Calculations on the ligand transfer F* + Si(CH3)3(NMe2) → NMe2* + SiF(CH3)3, which hands NMe2 to a top Hf atom (originally bonded to 5 F and 3 O) on fluorinated (1̄11) surface of monoclinic HfO₂ with 18.3 F atoms per nm² (cell area 1.31 nm²) with r²SCAN+rVV10 (remark: the starting site has a lower form; the surface is metastable, as it has a lower form) yield a length of the new N-Hf bond in the product of 1.98 Å.